- Ru(CH2CHCHCH2)(PhEt) adsorbed on Ru(0001) precovered with 7.5 NH per nm², 1.59 nm² cell, PhEt: ethylbenzene: rev-vdW-DF2 (remark: an adsorbate's ring lies on the surface, and has nearly left its metal; the layer has a lower arrangement that the search missed) shortest H–Ru bond length between adsorbate and surface 2.01 Å
- atomic H adsorbed on Ru/Si-terminated CsCl-type RuSi(110) precovered with 14.4 H per nm², 0.97 nm² cell: rev-vdW-DF2 shortest H–Ru bond length between adsorbate and surface 1.64 Å